| Crystal | Space group | Theory | Remark | Energy of mixing from RuGe and RuZr in the Pm-3m structure [meV/atom] |
|---|---|---|---|---|
| ruthenium zirconium germanide (Ru2ZrGe) | P4/mmm, No. 123 | PET-OMat-S (machine-learned potential) | doubtful: the cell and its end members may not have kept one structure | -94.79 |